Calculated properties

## tetragonal HfSiO₄ [I4₁/amd], C-on-O substitution
HSE06 results
nearest-neighbor C-Si distance (charge state -1): 1.74 angstrom
off-center displacement of C (charge state -1): 0.05 angstrom
nearest-neighbor C-Si distance (charge state -2): 1.70 angstrom
off-center displacement of C (charge state -2): 0.04 angstrom